First-principles data

[rev-vdW-DF2] reaction Mo((CH3)3CN)2(N(CH3)2)(NH2)* + H* → Mo((CH3)3CN)2(NH2)* + HN(CH3)2* on Mo/N-terminated β-Mo2N(001) (remark: the program warned about an electronic state; the saddle is only one stage's, and another may be higher; DFT didn't follow the whole path): breaking Mo-N bond distance at the TS = 2.31 Å, transition-state N–H distance for the bond being formed = 1.34 Å, magnitude of the TS imaginary frequency with the slab atoms held fixed = 1035 cm^-1, total net Bader charge of the adsorbed species in the TS geometry = -1.16 e, ΔE_ZPE‡ for the forward reaction = 0.05 eV